Formula & System & Theory & Remark & Mean energy of the majority-spin W d level in the conduction band relative to the VBM [eV] & Onset of the majority-spin W d-derived states in the conduction band above the VBM [eV] & top of the spin-majority W d-derived band in the CB, measured from the VBM [eV] & Filling of the majority-spin W d level in the conduction band [%] & W contribution to the W d level in the conduction band, majority-spin channel [%] \\
\hline
Zn2SnO4 (P4122) with W on 12.5% of the Zn sites (3.1×10²¹ cm⁻³) & periodic array of neutral dopants, site beside 6 O, at the undoped r2SCAN lattice, site symmetry 2, no spin-orbit coupling & DFT (r2SCAN) & not checked against measurements; the valence band edge is ill-defined & 2.55 & 2.01 & 2.82 & 100 & 76 \\